First-principles data

* dehydrated a-SiO2 (1.4 free OH nm⁻², strained and exposed Si), reaction C4H9S* → C4H8 + SH* at a full inhibitor layer of butanethiol (bound by BuSH → C4H9S* + H*; 0.7 per nm²), surface cell area 1.45 nm²: HSE06-D3(BJ)//r²SCAN+rVV10 (remark: r2SCAN+rVV10 missed its lab check on layers' densities and losses; one patch of a glass that a learned potential made; the slab has a lower form) barrier height 2.52 eV, ΔEr (products adsorbed on the surface) 0.94 eV, E_rxn, separated final state 1.45 eV, desorption energy E_des of the gas-phase product 0.51 eV
* Si(100)-(2×1) passivated with one Cl per dimer atom (two per dimer), etch step (*Ge)2(*GeCl)SiCl + Cl(g) → (*Ge)2SiCl2 + *GeCl• (Cl• breaking the Si-Ge dimer bond, from the Si side; Ge in place of three of the site's Si neighbours), 1.18 nm² supercell: RPBE//r²SCAN+rVV10 (remark: r2SCAN+rVV10 missed its lab check on barriers; a structure isn't fully relaxed; its electronic state is in doubt; other bonds change too; semilocal DFT tends to lower or remove radicals' barriers; the etchant has already bound at the start; the saddle may be that of another motion) activation barrier from an intermediate 0.25 eV